TiSiO₄ [No. 216]
functional: PBE
lowest optical phonon at the zone centre (negative if imaginary): 22.93 cm⁻¹
mean electronic relative permittivity: 2.600
long-wavelength refractive index (mean over directions): 1.612
birefringence (extraordinary less ordinary index): 0.000

CO₂ [No. 227]
functional: HSEsol
computed smallest direct gap: 5.907 eV

rhombohedral LaAlO3 [R-3c], +0.75% uniaxial strain along [11-20]
functional: PBE
computed band gap: 3.81 eV
measured: unstrained LaAlO3 (perovskite, R-3c): band gap = 5.6 eV

ZnInGe [F-43m]
functional: PET-OMAD-S (machine-learned potential)
volume: 22.1 Å³/atom

ordered Hf₁.₅Ti₁.₅C₂ [No. 156]
functional: PET-OMAD-S (machine-learned potential)
remark: without LO-TO splitting
highest zone-center phonon frequency: 639 cm-1

Hf2SSe3 [P3m1]
functional: PBE+D3(BJ)
lattice constant a: 3.688 Å
lattice constant c: 23.96 Å
density: 7.367 g/cm³
mean distance to the nearest neighbour: 2.626 Å

VTaC2 [I41/amd], -2% uniaxial strain along [100]
functional: PBEsol
density of states within about 0.2 eV of the Fermi level: 0.486 states/eV per atom
energy relative to the unstrained cell: 9.421 meV/atom
uniaxial stress, positive in tension: -15.40 GPa

Tm₂Y₂Fe₁₃B₄ [No. 65]
functional: PBE
lattice constant a: 12.19 Å
lattice constant b: 12.22 Å
lattice constant c: 3.953 Å

fluorite CdF2 [Fm-3m]
functional: PBE
static dielectric constant: 9.8
measured: static permittivity = 8.33 (300 K, at 0.1-10 MHz)

Ba₂Rh₂N₃F₃ [No. 42]
functional: PBE
density of states within about 0.2 eV of the Fermi level: 0.424 states/eV per atom

In₂GaSb₃S₉, free-standing 2D crystal
functional: PBE
remark: doubtful
electron affinity: 4.54 eV

LaTaO4 [C2/m]
functional: PBEsol
formation energy: -3.22 eV/atom